Simulation summary

formula	system	functional	remark	Ev of the slab's upper half relative to E_vac [eV]	LUMO level of the upper half of the slab relative to vacuum [eV]
initially bare bixbyite Y2O3(111), after replacing 0.5 O per nm² by 2 Cl each	1.94 nm² cell	r2SCAN+rVV10	-	-6.13	-2.25
fluorinated bixbyite In2O3(111) (3.4 bridging F/nm²) after adsorption of 1.1 HF/nm²	A = 1.78 nm² per surface cell	HSE06//r2SCAN+rVV10	a rebuilt layer, which a real surface needn't reach	-7.91	-5.12
a rearranged form of bare β-Ga2O3(010), after adsorbing 2.9 HBr per nm²	1.37 nm² cell	HSE06//r2SCAN+rVV10	-	-7.97	-3.83
initially bare Si0.5Ge0.5(100), with buckled dimers (p(2×2)), after adsorbing 6.5 Br per nm²	A = 1.23 nm² per surface cell	r2SCAN+rVV10	one random arrangement of the alloy; this method missed its lab check on level shifts	-5.97	-4.71
Si(100)-(2×1) slab with one H per dimer atom, after 1.7 HF molecules per nm² are adsorbed	A = 1.18 nm² per surface cell	r2SCAN+rVV10	a rebuilt layer, which a real surface needn't reach; this method missed its lab check on level shifts	-5.42	-3.95
4H-SiC(0001), with one H on each top Si atom, after replacing 1.0 H per nm² by F	A = 0.98 nm² per surface cell	HSE06//r2SCAN+rVV10	on the hexagonally stacked one of this polytype's two terraces; r2SCAN+rVV10 missed its lab check on level shifts	-6.96	-3.29
HF-covered GaAs(110) (6.7 HF/nm², initially bare)	A = 1.35 nm² per surface cell	HSE06//r2SCAN+rVV10	r2SCAN+rVV10 missed its lab check on level shifts	-6.96	-4.97
(10-10)-oriented β-Si3N4 with HCl adsorbed on its bare surface to an areal density of 2.3 nm⁻²	A = 1.32 nm² per surface cell	HSE06//r2SCAN+rVV10	a rebuilt layer, which a real surface needn't reach	-6.26	-2.38